Calculated properties

CH$_{3}$CH$_{2}$CH$_{2}$(ads) → CH$_{3}$CH$_{2}$CH(ads) + H(ads) on the Ru(10$\bar{1}$1) surface
functional: RPBE//rev-vdW-DF2
forward barrier E$_{a}$,fwd, referenced to the adsorbed reactant: 0.38 eV

the reaction (CH3)3CNH* → (CH3)3CN* + H* on Mo(321)
functional: r2SCAN+rVV10//rev-vdW-DF2
remark: the same calculation in rev-vdW-DF2 missed its lab check
forward barrier E$_{a}$,fwd, referenced to the adsorbed reactant: 0.90 eV

reaction Rh(EtCp)(chd)* → Rh(cyclo[CH2CHCHCHCHCH])(EtCp)* + H* on Rh(111), chd: 1,3-cyclohexadiene
functional: r2SCAN+rVV10//rev-vdW-DF2
remark: the same calculation in rev-vdW-DF2 missed its lab check; the slab's lower magnetic state isn't used
forward barrier E$_{a}$,fwd, referenced to the adsorbed reactant: 0.81 eV
E$_{TS}$ − E(gas-phase reactant): -1.10 eV